Calculated properties

PBEsol+D3 run on ordered In0.5Al0.5Sb (space group R3m), under +4.5% shear between [1-100] and [0001] finished: strain energy = 4.282 meV atom⁻¹, shear stress = 0.949 GPa
PET-OMat-S+D3(BJ) (machine-learned potential) run on GeSi3O8 (space group C2), +2% biaxial strain in the (100) plane, other dimensions held finished: strain energy = 1.611 meV atom⁻¹, mean biaxial stress (tension positive) = 0.898 GPa
PET-OMat-S (machine-learned potential) run on PbGeC2 (space group P-4m2), -2% uniaxial strain along [110] finished: strain energy = 2.841 meV atom⁻¹, uniaxial stress (+ tensile, − compressive) = -2.961 GPa
PET-OMAD-S (machine-learned potential) run on Li6PBi (space group P-6m2), -1.5% (0001) biaxial strain finished: strain energy = 2.369 meV atom⁻¹, mean biaxial stress (tension positive) = -1.491 GPa
PET-OMAD-S (machine-learned potential) run on Lu2ScAlO6 (space group R-3), under +2.25% shear between [1-100] and [0001] finished: strain energy = 0.931 meV atom⁻¹, shear stress = 1.174 GPa
MACE-MPA-0 (machine-learned potential) run on Sc3In3AlN7 (space group Cm), +3% (001) biaxial strain finished: strain energy = 24.37 meV atom⁻¹, mean biaxial stress (tension positive) = 10.11 GPa
DFT (PBEsol) run on ScInO3 (space group R3c), +2.4% biaxial strain in the (0001) plane, other dimensions held (remark: doubtful) finished: strain energy = 18.06 meV atom⁻¹
DFT (PBEsol) run on Hg6Si2O7 (space group C2/m), +1% biaxial strain in the (010) plane finished: strain energy = 1.738 meV atom⁻¹, mean biaxial stress (tension positive) = 1.659 GPa
bond-order (force field) run on ordered Cd0.125Zn0.875Te (space group R3m), (0001) plane strained biaxially by +2%, remaining dimensions unchanged finished: strain energy = 7.590 meV atom⁻¹, mean biaxial stress (tension positive) = 2.016 GPa
PET-MAD-S 1.6 (machine-learned potential) run on ordered HgS0.2Se0.8 (space group R3m), uniaxial [0001] strain of -2% finished: strain energy = 1.901 meV atom⁻¹, uniaxial stress (+ tensile, − compressive) = -1.056 GPa
MACE-MPA-0 (machine-learned potential) run on tetragonal HfO2, -2% (001) biaxial strain finished: strain energy = 16.95 meV atom⁻¹, mean biaxial stress (tension positive) = -12.44 GPa
Tersoff (force field) run on GeSi5 (space group C2/m), +3.6% biaxial strain in the (100) plane finished: strain energy = 27.60 meV atom⁻¹, mean biaxial stress (tension positive) = 5.753 GPa
r2SCAN meta-GGA run on ordered TiPtGe0.5Si0.5 (space group Pmn21), uniaxial [010] strain of +0.5% finished: strain energy = 0.181 meV atom⁻¹, uniaxial stress (+ tensile, − compressive) = 0.926 GPa
DFT (PBE) run on TiSiC2 (space group R3m), uniaxial [0001] strain of +1.6% finished: strain energy = 2.955 meV atom⁻¹, uniaxial stress (+ tensile, − compressive) = 5.054 GPa
PBE+D3(BJ) run on SnPtS4 (space group C2/m), +1.5% (001) biaxial strain finished: strain energy = 3.001 meV atom⁻¹, mean biaxial stress (tension positive) = 1.596 GPa
PET-OMAD-S (machine-learned potential) run on Pb2SnTiO6 (space group Amm2), +0.5% biaxial strain in the (001) plane finished: strain energy = 0.423 meV atom⁻¹, mean biaxial stress (tension positive) = 1.024 GPa
DFT (PBE) run on ordered Hf0.5Zr0.5N (space group Pmmn), +2% (001) biaxial strain finished: strain energy = 15.33 meV atom⁻¹, mean biaxial stress (tension positive) = 10.18 GPa
PET-OMat-S (machine-learned potential) run on Nb2AlC MAX phase (space group P63/mmc), -2% (11-20) biaxial strain finished: strain energy = 12.44 meV atom⁻¹, mean biaxial stress (tension positive) = -6.906 GPa
PET-OMat-S (machine-learned potential) run on ordered Sn0.125Si0.375Ge0.5 (space group Cm), (100) plane strained biaxially by +1.5%, remaining dimensions unchanged finished: strain energy = 5.062 meV atom⁻¹, mean biaxial stress (tension positive) = 2.213 GPa
MACE-MPA-0 (machine-learned potential) run on HfZrN2O (space group Cm), +4.5% (010) biaxial strain finished: strain energy = 51.98 meV atom⁻¹, mean biaxial stress (tension positive) = 13.96 GPa
DFT (PBE) run on monoclinic TiO (space group C2/m), -2% (001) biaxial strain finished: strain energy = 11.63 meV atom⁻¹, mean biaxial stress (tension positive) = -8.861 GPa
PBE+D3(BJ) run on tetradymite-type Sb2SeTe2, -0.75% (0001) biaxial strain finished: strain energy = 0.862 meV atom⁻¹, mean biaxial stress (tension positive) = -0.608 GPa
SevenNet-0 (machine-learned potential) run on 2H-AlN, uniaxial [0001] strain of -1.2% finished: strain energy = 1.310 meV atom⁻¹, uniaxial stress (+ tensile, − compressive) = -3.226 GPa
DFT (PBE) run on Mg2AuIn (space group Pmm2), -1% biaxial strain in the (010) plane (remark: doubtful) finished: strain energy = 1.020 meV atom⁻¹